DFT results

Q: What does PBEsol + Landauer transport give for Co_Ni at the Σ7 (321)[-111] STGB in CsCl-type NiAl (1.09 solutes per nm² of boundary) (remark: the same calculation in r2SCAN missed its lab check on pure metals' clean boundaries; what a magnetic solute adds depends strongly on the functional; the functionals differ on the solute's moment; may not be converged; its magnetic state is unsure)?
A: The specific resistance added to the clean boundary's is 0.064 fΩ m², the specific resistance is 0.773 fΩ m², the mean electron reflection probability is 44.8 % and the Landauer conductance per area is 0.5790 ×10¹⁵ S/m².

Task: estimate the r2SCAN result for an O atom (neighbours Zn at 2.00 Å (which has 4 O), In at 2.07 Å (4 O), Zn at 2.13 Å (4 O), In at 2.20 Å (4 O); 3.01 Å from the defect) at an O vacancy holding two H (charge 0; as two H on metals; the missing O was bonded to 4 In; nearest metals In at 2.2 Å, In at 2.3 Å, In at 2.4 Å, In at 2.8 Å and Zn at 3.0 Å) in amorphous In-Ga-Zn oxide (In:Ga:Zn = 2:1:3) (remark: not checked against measurements; a learned potential made the glass; with the core hole its sign may differ).
Answer: initial-state O 1s binding-energy shift (relative to its element's mean in the defect-free film) 0.25 eV and initial-state O 1s binding-energy shift (relative to the same atom without the defect) 0.46 eV

Q: What does DD-r2SCAN give for the Mg_Ga–V_Ga center in beta-gallia (on two Ga sites with 4 and 6 O neighbours (mean bond lengths 1.84 and 2.00 Å, respectively), total moment 1 μB at q = +1 and 2 μB at q = 0, metastable geometry at q = +1 and 0) (remark: the same atoms are lower as another defect; may be a broken-symmetry spin state; one charge is never the lowest (negative U); the pair isn't bound at some charges; such values missed their lab check)?
A: The emission width at 0 K (electron capture at charge +1) is 0.57 eV.

Q: What does LAK with a full core hole on r2SCAN geometries give for an O atom (of a hydroxyl; neighbours Ga at 1.90 Å (which has 5 O), In at 2.09 Å (6 O); H at 0.983 Å; 0.98 Å from the defect) at interstitial H (charge +1; as a hydroxyl; nearest metals Ga at 2.5 Å, Ga at 2.6 Å, Ga at 2.6 Å, Zn at 2.7 Å and In at 2.8 Å) in amorphous In-Ga-Zn-O (In:Ga:Zn = 2:3:1) (smeared by 1 eV, energy axis anchored to the peak position measured for ZnO) (remark: not checked against measurements; a learned potential made the glass)?
A: The peak cross-section of the O K-edge absorption (1st of 2 peaks) is 0.79 Mb and the peak cross-section of the O K-edge absorption (2nd of 2 peaks) is 1.21 Mb.

Task: estimate the r2SCAN+rVV10 result for a shorted capacitor of polar (Pca21) Hf0.5Zr0.5O2 (001) between Mo(110) electrodes (8 cation planes thick, ordered alloy, bcc Mo strained to fit the film, abrupt single-domain model, polarization counted from cubic fluorite, with W in place of the metal of the electrode's first plane at its top interface, polarized toward the top interface, planes counted from the interface that the polarization points away from) (remark: not checked against measurements).
Answer: out-of-plane polar cation-anion offset in cation plane 2 0.29 Å, out-of-plane polar cation-anion offset in cation plane 3 0.30 Å, out-of-plane polar cation-anion offset in cation plane 4 0.30 Å, out-of-plane polar cation-anion offset in cation plane 5 0.31 Å, out-of-plane polar cation-anion offset in cation plane 6 0.31 Å and out-of-plane polar cation-anion offset in cation plane 7 0.31 Å

Task: estimate the r2SCAN result for lithium fluoride [Fm-3m] (sheared along [11-2] on (111), cell otherwise free to relax) (remark: this method missed its lab check; in r2SCAN an instability sets in before the peak).
Answer: ideal shear strength (first peak of the true stress) 12.6 GPa and ratio of the ideal strength to the shear modulus 0.238

Task: estimate the ωB97M-V with measured sublimation enthalpies and rev-vdW-DF2's formation energy of the solid result for the reaction 2 MoOCl4(g) + 4 SiH3Cl(g) → MoSi2(s) + MoO2Cl2(g) + 2 SiCl2(g) + 3 Cl2(g) + 6 H2(g) (remark: this method missed its lab check).
Answer: reaction enthalpy at 298 K 5.52 eV

Q: What does HISS give for the As_Si–Ni_i center in c-silicon (overall spin moment 0 μB when the defect charge is +1, 1 μB when it is 0) (remark: the pair isn't bound at some charges; depends on the cell's size; this method missed its lab check)?
A: The transition level above valence band (+1/0) is 1.40 eV and the transition level below conduction band (+1/0) is 0.02 eV.

Task: estimate the ωB97M-V//r2SCAN+rVV10 result for the reaction O-H* + AlMe3 → O-AlMe2* + CH4 (first ligand exchange) on hydroxylated hexagonal La2O3(0001) surface with 10.0 OH/nm² (surface cell area 1.20 nm²) (remark: r2SCAN+rVV10 missed its lab check on barriers; other bonds change too).
Answer: reverse barrier (from the adsorbed products) 1.95 eV

Q: What does r2SCAN+rVV10 give for a shorted capacitor of tetragonal (P4mm) KNbO3 (001) between Ir(001) electrodes (16 cation planes thick, ending in NbO2 below and KO above, fcc Ir strained to fit the film, abrupt single-domain model, polarized toward the top interface, reached by spontaneous reversal from the opposite polarity, planes counted from the interface that the polarization points away from) (remark: not checked against measurements)?
A: The out-of-plane polar cation-anion offset in cation plane 13 is 0.15 Å, the out-of-plane polar cation-anion offset in cation plane 14 is 0.07 Å, the out-of-plane polar cation-anion offset in cation plane 15 is 0.18 Å and the out-of-plane polar cation-anion offset in cation plane 16 is -0.25 Å.

Q: What does harmonic transition-state theory on rev-vdW-DF2 give for the reaction Cu(P(CH3)3)(acac)* → Cu(CH3C(O)CHC(CH2)O)(P(CH3)3)* + H* on Al-terminated θ-CuAl2(001) precovered with 21.9 Cu per nm² (1.83 nm² cell, acac: acetylacetonate) (remark: this method missed its lab check on clean surfaces' barriers; the surface itself rearranges; a bond is so stretched that an adsorbate may be little more than its pieces; the layer rearranges into a lower form than its reference; an adsorbed state may be short-lived; it may split as it lands; counts from the reactant's rearranged layer; the top may be too high, as its layer is in a higher form than the reactant's; the layer is metastable; may be too fast, as any rise to the separated fragments isn't counted)?
A: The log10 of the forward rate constant in s⁻¹ (200 °C) is 2.0, the log10 of the forward rate constant in s⁻¹ (300 °C) is 3.7 and the log10 of the forward rate constant in s⁻¹ (400 °C) is 4.9.

Task: estimate the r2SCAN+rVV10 result for a surface W atom (bonded to 10 W, and to C of the adsorbate; level with the adsorbate-free surface's top heavy atom; one of 3 alike) beside the adsorbed product of the step Ru(dmbd)(CO)3 → Ru(dmbd)(CO)2* + CO* (dmbd = 2,3-dimethylbutadiene) on bare W(110) surface (0.88 nm⁻² coverage) (remark: the product may have lower forms).
Answer: shortest bond length W-W 2.68 Å, longest bond length W-W 3.18 Å and bond length W-C (to the adsorbate) 1.96 Å

Task: estimate the r2SCAN result for Zn on Ga's site with added H near the interface of Al2O3 on GaN(0001) (3.4 Å into the GaN from interface 1, the Ga face, (0001), of GaN against Al2O3) (remark: one site in one model; shallow levels aren't counted).
Answer: stable charge across the gap of GaN 0.00 e

Task: estimate the PBEsol on HSE06 geometries result for interstitial H (charge -1; 3.9 Å into the amorphous GeO2 from the interface; nearest its centre are H at 0.0 Å, H at 0.7 Å and O at 2.5 Å) in a stack of Ge(001) with an overlayer of GeO2 (remark: atoms' shifts narrowly missed their lab check; one small model of the interface; a bond of the stack has broken).
Answer: initial-state O 1s binding-energy shift caused by the defect (one atom 2.5 Å from the defect's centre) -0.02 eV, initial-state O 1s binding-energy shift caused by the defect (one atom 2.6 Å from the defect's centre) -0.14 eV, initial-state O 1s binding-energy shift caused by the defect (one atom 2.9 Å from the defect's centre) -0.14 eV, initial-state O 1s binding-energy shift caused by the defect (one atom 3.0 Å from the defect's centre) -0.07 eV, initial-state O 1s binding-energy shift caused by the defect (one atom 3.1 Å from the defect's centre) -0.30 eV and initial-state O 1s binding-energy shift caused by the defect (one atom 3.2 Å from the defect's centre) -0.14 eV

Q: What does HSE06 give for the point defect Cd_C in silicon carbodiimide nitride [Aea2] (remark: a charge may not be stable; the carriers may be the host's own; the host's gap may be too narrow)?
A: The transition level above valence band (+4/+3) is 0.26 eV and the transition level below conduction band (+4/+3) is 5.52 eV.

Task: estimate the LDA result for Hf0.5Zr0.5O2 with the antipolar Pbca structure (in-plane lattice fixed to the polar phase's (011) plane at -1% biaxial strain, most stable orientation of this phase, one Hf16Zr16O64 special quasirandom structure) (remark: not checked against measurements).
Answer: energy relative to the polar Pca21 film -17.3 meV per formula unit

Task: estimate the HSE06 result for the Mg_C–Si_C center in cubic diamond (carbon) (charge +1, spin 1/2, about Cs symmetry, nucleus: C with 4 C at 1.52 to 1.55 Å, 2.34 Å from the atom with the most spin, mean of 2 alike) (remark: probably depends on the cell's size).
Answer: isotropic ¹³C hyperfine coupling a 12.9 MHz, axial ¹³C hyperfine coupling b (A∥ = a + 2b) 4.95 MHz, net spin on the atom (in its Voronoi cell) 0.033 electrons, net s spin on the atom (in its PAW sphere) 0.003 electrons and net p spin on the atom (in its PAW sphere) 0.024 electrons

Task: estimate the optB86b-vdW result for a bilayer of HfSSe (Se-Hf-S from the bottom) on GaSe in AbbA AbC stacking (atomic planes listed from the bottom, A/B/C for anions, layers strained to share one in-plane unit cell) (remark: not checked against measurements; sensitive to the choice of valence shells).
Answer: energy relative to AbbA BcA stacking 73.53 meV per unit cell and interlayer spacing between the facing atomic planes 3.740 Å

Task: estimate the r2SCAN result for an O atom (bonded to 2 Ga; 3.69 Å from the defect) at interstitial H (charge +1; as a hydroxyl; nearest metals Ga at 2.3 Å, Ga at 2.5 Å, Ga at 2.5 Å, Ga at 2.7 Å and Ga at 3.2 Å) in amorphous indium-gallium oxide (1:5 In:Ga) (remark: not checked against measurements; a learned potential made the glass; without the cell's charged background, about 0.2 eV higher per unit of positive charge; with the core hole its sign may differ).
Answer: initial-state O 1s binding-energy shift (relative to its element's mean in the defect-free film) -0.57 eV and initial-state O 1s binding-energy shift (relative to the same atom without the defect) 0.22 eV

Task: estimate the LDA on r2SCAN+rVV10 geometries result for an m-Hf0.5Zr0.5O2 (-111) slab in vacuum (P21/c, 6 cation layers) (Hf and Zr in alternate planes, with 2 H2O taken up on each face, doped with 2 Y for Hf and 1 O vacancy per 44 Å² cell, dopants in the outermost cation layer at the face with the higher vacuum level before doping) (remark: not checked against measurements).
Answer: solution energy (taking up bixbyite Y2O3 and giving off monoclinic HfO2) -0.226 eV per Y

Q: What does r2SCAN+rVV10 give for a C atom (in C4H10AlO; bonded to 3 H and Al) of the adsorbed product of the step AlMe2(OiPr) → AlMe(OiPr)* + Me* on bare Cu(111) surface (1.14 nm⁻² coverage) (remark: the product may have lower forms)?
A: The bond length C-H is 1.09 Å, the bond length C-Al is 1.95 Å and the height above the adsorbate-free surface's top heavy atom is 3.7 Å.

Q: What does PBEsol on r2SCAN geometries give for iron diffusion by exchange with a vacancy in titanium monosilicide [Pnma] (on the Ti site, paired with a V_Ti, axes b < c < a) (remark: not checked against measurements)?
A: The solute-vacancy binding energy (positive if they attract) is 0.35 eV.

Q: What does r2SCAN give for an In atom (with a share of the trapped electrons; neighbours O at 2.18, 2.21, 2.24 and 2.31 Å; nearest metal In at 2.81 Å; 2.14 Å from the defect) at an O vacancy holding one H (charge -1; as H on metal; the missing O was bonded to 3 In and 1 Zn; nearest metals In at 1.9 Å, In at 2.1 Å, In at 2.6 Å, Zn at 2.7 Å and In at 2.9 Å) in amorphous indium-zinc oxide (2:1 In:Zn) (remark: a learned potential made the glass; it may ionize in a larger cell; metals trap two of the electrons, and in HSE06 such forms are almost never as stable as charge +1)?
A: The gain of s electrons in the atom's sphere (relative to the same atom without the defect) is 0.13.

Q: What does HSE06-D3(BJ)//r2SCAN+rVV10 give for the reaction Zn(OH)* + F* + H2O(g) → Zn(OH)2* + HF(g) at a top Zn atom (originally bonded to 5 F) on ZnF2(110) (1.65 nm² cell) (remark: not checked against measurements)?
A: The reaction energy of the ligand's uptake is 0.10 eV.